Simulation summary

Crystal	Case	Theory	Remark	Result
non-crystalline In–Ga–Zn oxide with [In]:[Ga]:[Zn] = 3:2:1	O atom (neighbours Ga at 1.88 Å (which has 4 O), Ga at 2.02 Å (5 O), In at 2.28 Å (6 O), In at 2.49 Å (6 O)), defect-free, quenched sample 3, 1 eV broadening, energy scale calibrated to ZnO's measured peak	LAK with a full core hole on r²SCAN geometries	not checked against measurements; a learned potential made the glass	σ_peak (O K-edge absorption, 1st of 2 peaks) 1.32 Mb; σ_peak (O K-edge, 2nd of 2 peaks) 0.59 Mb
low-density amorphous InGaZnO4 (5.24 g/cm³)	O atom (neighbours Ga at 1.87 Å (which has 4 O), Ga at 1.88 Å (5 O), In at 2.22 Å (6 O), Zn at 2.37 Å (4 O)), defect-free, quenched sample 6, 1 eV broadening, energy scale calibrated to ZnO's measured peak	r²SCAN with a full core hole	not checked against measurements; a learned potential made the glass	σ_peak (O K-edge absorption, 1st of 3 peaks) 1.06 Mb; σ_peak (O K-edge, 2nd of 3 peaks) 0.95 Mb; O K-edge XANES peak cross-section (peak 3 of 3) 1.21 Mb
non-crystalline In-Ga oxide of metal composition In:Ga = 1:5	O atom (neighbours Ga at 1.86 Å (which has 4 O), Ga at 1.87 Å (4 O), Ga at 1.89 Å (4 O)), defect-free, quenched sample 5, 1 eV broadening, energy scale calibrated to ZnO's measured peak	r²SCAN with a full core hole	not checked against measurements; a learned potential made the glass	σ_peak (O K-edge absorption, 1st of 4 peaks) 1.32 Mb; σ_peak (O K-edge, 2nd of 4 peaks) 1.02 Mb; O K-edge XANES peak cross-section (peak 3 of 4) 0.78 Mb; maximum cross-section of the 4th of 4 peaks in the O K-edge absorption spectrum 0.44 Mb
non-crystalline Ga-Zn oxide of metal composition Ga:Zn = 5:1	O atom (neighbours Ga at 1.81 Å (which has 4 O), Ga at 1.88 Å (4 O), Ga at 1.88 Å (5 O)), defect-free, quenched sample 5, 1 eV broadening, energy scale calibrated to ZnO's measured peak	LAK with a full core hole on r²SCAN geometries	not checked against measurements; a learned potential made the glass	maximum cross section σ_max of the sole O K-edge absorption peak 1.14 Mb
non-crystalline In–Ga–Zn oxide with [In]:[Ga]:[Zn] = 2:3:1	O atom (neighbours Ga at 1.98 Å (which has 5 O), Zn at 2.04 Å (4 O), In at 2.09 Å (5 O), In at 2.21 Å (6 O)), defect-free, quenched sample 8, 1 eV broadening, energy scale calibrated to ZnO's measured peak	r²SCAN with half a core hole	not checked against measurements; a learned potential made the glass	σ_peak (O K-edge absorption, 1st of 2 peaks) 0.78 Mb; σ_peak (O K-edge, 2nd of 2 peaks) 1.20 Mb
amorphous In-Ga-Zn oxide (In:Ga:Zn = 2:1:1)	O atom (neighbours Ga at 1.81 Å (which has 4 O), Zn at 1.95 Å (4 O), In at 2.04 Å (5 O)), defect-free, quenched sample 5, 1 eV broadening, energy scale calibrated to ZnO's measured peak	r²SCAN with half a core hole	not checked against measurements; a learned potential made the glass	σ_peak (O K-edge absorption, 1st of 4 peaks) 0.75 Mb; σ_peak (O K-edge, 2nd of 4 peaks) 1.00 Mb; O K-edge XANES peak cross-section (peak 3 of 4) 0.87 Mb; maximum cross-section of the 4th of 4 peaks in the O K-edge absorption spectrum 0.76 Mb
non-crystalline In-Ga oxide of metal composition In:Ga = 1:2	O atom (of a hydroxyl; neighbours Ga at 1.96 Å (which has 5 O), In at 2.23 Å (6 O); H at 0.971 Å; 0.97 Å from the defect) at interstitial H (charge +1; as a hydroxyl; nearest metals Ga at 2.5 Å, Ga at 2.7 Å, Ga at 2.7 Å, In at 2.7 Å and Ga at 3.3 Å), 1 eV broadening, energy scale calibrated to ZnO's measured peak	LAK with a full core hole on r²SCAN geometries	not checked against measurements; a learned potential made the glass	σ_peak (O K-edge absorption, 1st of 3 peaks) 1.55 Mb; σ_peak (O K-edge, 2nd of 3 peaks) 0.81 Mb; O K-edge XANES peak cross-section (peak 3 of 3) 0.45 Mb
non-crystalline Ga-Zn oxide of metal composition Ga:Zn = 1:5	O atom (neighbours Zn at 1.96 Å (which has 4 O), Zn at 1.97 Å (4 O), Zn at 2.02 Å (4 O), Zn at 2.07 Å (4 O)), defect-free, quenched sample 4, 1 eV broadening, energy scale calibrated to ZnO's measured peak	LAK with a full core hole on r²SCAN geometries	not checked against measurements; a learned potential made the glass	σ_peak (O K-edge absorption, 1st of 2 peaks) 1.13 Mb; σ_peak (O K-edge, 2nd of 2 peaks) 0.39 Mb